DFT results

1. InGaZnO4 (amorphous, quench rate = 270 K/ps), In atom (bonded to 5 O; 3.04 Å from the defect) at an O vacancy (charge 0; the missing O was bonded to 2 In and 1 Ga; nearest metals Ga at 1.7 Å, In at 2.0 Å, In at 2.5 Å, Zn at 2.9 Å and In at 3.0 Å): LAK on r²SCAN geometries (remark: such values missed their lab check, which had only other elements; a learned potential made the glass; the sign means little, as η is near 1) ¹¹⁵In quadrupolar coupling constant C_Q -362 MHz
2. amorphous In-Ga-Zn oxide (In:Ga:Zn = 2:2:1), In atom (neighbours O at 2.13, 2.14, 2.16, 2.22 and 2.25 Å; H at 1.87 Å; nearest metal Ga at 3.07 Å; 1.87 Å from the defect) at interstitial H (charge -1; as H on metal; nearest metals In at 1.9 Å, In at 2.0 Å, In at 2.8 Å, In at 3.1 Å and In at 3.4 Å): LAK on r²SCAN geometries (remark: such values missed their lab check, which had only other elements; a learned potential made the glass; usually not the lowest form at this charge; the sign means little, as η is near 1) ¹¹⁵In quadrupolar coupling constant C_Q 119 MHz, quadrupolar asymmetry parameter η_Q 0.93
3. amorphous In-Ga-Zn oxide (In:Ga:Zn = 4:1:1), In atom (bonded to 5 O at 2.06 to 2.25 Å), defect-free, quenched sample 2: HSE06 on r²SCAN geometries (remark: such values missed their lab check, which had only other elements; a learned potential made the glass) ¹¹⁵In quadrupolar coupling constant C_Q -88 MHz
4. amorphous 1:1:2 indium-gallium-zinc oxide, In atom (bonded to 5 O at 2.05 to 2.18 Å), quenched, defect-free, sample ID 2: LAK on r²SCAN geometries (remark: such values missed their lab check, which had only other elements; a learned potential made the glass) ¹¹⁵In quadrupolar coupling constant C_Q 327 MHz